DFT results

When orthorhombic Ru$_{5}$PtAl$_{6}$ (No. 71) is calculated with r2SCAN meta-GGA, the interband imaginary permittivity ε″ at 0.5 eV is 45, the interband imaginary permittivity ε″ at 0.75 eV is 14, the interband imaginary permittivity ε″ at 1 eV is 7.4, the interband imaginary permittivity ε″ at 1.25 eV is 5.6, the interband imaginary permittivity ε″ at 1.5 eV is 4.3 and the interband imaginary permittivity ε″ at 2 eV is 5.7. We ran r2SCAN meta-GGA on La3Al2Ge4 (C2/m) and found that its interband imaginary permittivity ε″ at 3 eV is 18 and its interband imaginary permittivity ε″ at 5 eV is 8.5. When orthorhombic Sr$_{3}$Ir$_{8}$B$_{6}$ (No. 69) is calculated with r2SCAN meta-GGA, the interband imaginary permittivity ε″ at 3 eV is 13 and the interband imaginary permittivity ε″ at 5 eV is 8.1. We ran r2SCAN meta-GGA on orthorhombic La$_{6}$Ga$_{5}$Al (No. 71) and found that its interband imaginary permittivity ε″ at 3 eV is 11 and its interband imaginary permittivity ε″ at 5 eV is 6.6. When Sr3Nb4O12 (Im-3) is calculated with r2SCAN meta-GGA, the interband imaginary permittivity ε″ at 3 eV is 0.04 and the interband imaginary permittivity ε″ at 5 eV is 4.6. We ran r2SCAN meta-GGA on Ni5Ir3 (P4/mmm) and found that its interband imaginary permittivity ε″ at 3 eV is 13 and its interband imaginary permittivity ε″ at 5 eV is 6.1. When EuAuIn4 (Cmcm) is calculated with r2SCAN meta-GGA, the interband imaginary permittivity ε″ at 0.5 eV is 98, the interband imaginary permittivity ε″ at 0.75 eV is 69, the interband imaginary permittivity ε″ at 1 eV is 49, the interband imaginary permittivity ε″ at 1.25 eV is 42, the interband imaginary permittivity ε″ at 1.5 eV is 38 and the interband imaginary permittivity ε″ at 2 eV is 25. When cubic LaRh$_{4}$Bi (No. 216) is calculated with r2SCAN meta-GGA, the interband imaginary permittivity ε″ at 0.5 eV is 130, the interband imaginary permittivity ε″ at 0.75 eV is 89, the interband imaginary permittivity ε″ at 1 eV is 58, the interband imaginary permittivity ε″ at 1.25 eV is 56, the interband imaginary permittivity ε″ at 1.5 eV is 48 and the interband imaginary permittivity ε″ at 2 eV is 26.